Computed values

Formula & Space group & Case & Functional & Long-wavelength refractive index (IPA) & Zero-frequency birefringence at the independent-particle level \\
\hline
rhombohedral Cs$_2$Pb$_2$O$_3$ & R-3m & gap: HSE06, wavelength: 589, thickness: 500 & r2SCAN+rVV10 with independent particles and HSE06's gap, at long wavelengths & 2.12 & 0.073 \\
monoclinic (POCl$_3$)(Cl$_2$) & Pc & gap: HSE06, wavelength: 589, thickness: 500 & r2SCAN+D4 with independent particles and HSE06's gap, at long wavelengths & 1.65 & 0.147 \\
orthorhombic Rb$_2$CuP & Cmcm & gap: HSE06, wavelength: 589, thickness: 500 & r2SCAN+rVV10 with independent particles and HSE06's gap, at long wavelengths & 2.40 & 0.324 \\
Rb2PbMgBr6 & C2/m & gap: HSE06, wavelength: 589, thickness: 500 & r2SCAN with independent particles and HSE06's gap, at long wavelengths & 1.90 & 0.013 \\
LuSb₃F₁₂ & Cm, #8 & gap: HSE06, wavelength: 589, thickness: 500 & r2SCAN+D3 with independent particles and HSE06's gap, at long wavelengths & 1.67 & 0.061 \\
monoclinic Sr$_2$PI$_2$ & C2/m & gap: HSE06, wavelength: 589, thickness: 500 & r2SCAN with independent particles and HSE06's gap, at long wavelengths & 2.20 & 0.132 \\
MgIn2Se4 & R-3m & gap: G0W0, wavelength: 589, thickness: 500 & r2SCAN with independent particles and G0W0's gap, at long wavelengths & 2.42 & 0.179 \\
monoclinic GeAs & C2/m & gap: HSE06, wavelength: 589, thickness: 500 & r2SCAN with independent particles and HSE06's gap, at long wavelengths & 3.90 & 0.107 \\
rhombohedral CsLu$_3$As$_2$Se$_2$ & R-3m & gap: HSE06, wavelength: 800, thickness: 500 & r2SCAN+rVV10 with independent particles and HSE06's gap, at long wavelengths & 2.97 & 0.135 \\
CuPSe4 & C2/c & gap: HSE06, wavelength: 589, thickness: 500 & r2SCAN with independent particles and HSE06's gap, at long wavelengths & 2.73 & 0.726 \\
LiThFeH₅ & Imm2, #44 & gap: HSE06, wavelength: 589, thickness: 500 & r2SCAN with independent particles and HSE06's gap, at long wavelengths & 3.02 & 0.411 \\
monoclinic LiNdS$_2$ & Pm & gap: HSE06, wavelength: 589, thickness: 500 & PBE with independent particles and HSE06's gap, at long wavelengths & 2.49 & 0.101 \\